Simulation summary

Au2CuIn in P4/mmm by GGA-PBEsol => calculated band-gap energy 0.00 eV
ordered CdSe0.5Te0.5 in P-4m2 by GGA-PBE => calculated band-gap energy 0.37 eV
ScAl3N4 in Cc by GGA-PBE => calculated band-gap energy 3.63 eV
Na6SbBi in P-6m2, +0.5% uniaxial strain along [1-100] by HSE => calculated band-gap energy 0.46 eV